First-principles data

Mg4 Pb1 Si1 (space group P4/mmm)
functional: r2SCAN
ΔE$_f$: -0.16 eV per atom

Ca2 N2 Sn3 Sr5 (space group Cmmm)
functional: r2SCAN
ΔE$_f$: -0.82 eV per atom

Hg1 La5 Te4 (space group I4/m)
functional: r²SCAN+rVV10
ΔE$_f$: -1.60 eV per atom

Mo1 Nb14 Ru1 (space group Cmmm)
functional: r2SCAN
ΔE$_f$: -0.09 eV per atom